Computed values

formula	system	method	remark	thermochemical threshold energy at 0 K [eV]
gas-phase dissociative ionization e⁻ + GeMe3(OAc) → GeMe2(OAc) + CH3⁺ + 2 e⁻	-	ωB97M-V//ωB97X-D3(BJ)	not checked against measurements	13.22
loss of I⁻ from CF3CH2I on gas-phase electron attachment to leave neutral CF3CH2	parent molecule: 1,1,1-trifluoro-2-iodoethane	PBE0-D3(BJ)//ωB97X-D3(BJ)	not checked against measurements	-0.68